Q: What does GGA-PBEsol give for nitrogen at the (20-21)[1-210] symmetric tilt grain boundary in hcp ruthenium (areal solute density 1/0.72 nm⁻²) (remark: the same calculation in r2SCAN missed its lab check)?
A: The segregation energy at the most stable site, relative to an interstitial site in bulk Ru (negative = favorable segregation) is -1.32 eV.